First-principles data

Crystal & Symmetry & System & Theory & Remark & Highest Γ-point phonon frequency [1/cm] \\
\hline
SrAlGaPo₄ & #23 & - & PET-MAD-S 1.6+D3(BJ) (machine-learned potential) & without LO-TO splitting & 303 \\
Li₂YO₆I & #148 & at 8 GPa & r2SCAN & without LO-TO splitting & 800 \\
intermetallic YZn₂Ga₂ & #139 & - & PBEsol & without LO-TO splitting & 265 \\
ordered Sn₀.₅Ge₀.₅O₂ & #119 & at 5 GPa & PBEsol & without LO-TO splitting & 817 \\
Li3LaSb2 & P-3m1 & on the lattice of Li3LaBi2 & LC-ωPBE & without LO-TO splitting & 362 \\
CaLa2TiO6 & R-3 & - & MACE-MPA-0 (machine-learned potential) & without LO-TO splitting & 661 \\
intermetallic Mo₅RuCuAl & #25 & - & PET-OMat-S (machine-learned potential) & without LO-TO splitting & 359 \\
In2Ga2Al3As7 & R3m & - & r2SCAN & without LO-TO splitting & 382 \\
intermetallic SrNiAuCd & #160 & - & HSE06 & without LO-TO splitting & 179 \\
Ag3SO4F & P-43m & - & HSE06 & without LO-TO splitting & 1084 \\
intermetallic SrCuBi & #187 & - & HSE06 & without LO-TO splitting & 162 \\
lanthanum manganese zinc nitride La₆MnZnN₂ & #139 & -2.4% biaxial strain in the (110) plane & MACE-MPA-0 (machine-learned potential) & without LO-TO splitting & 309 \\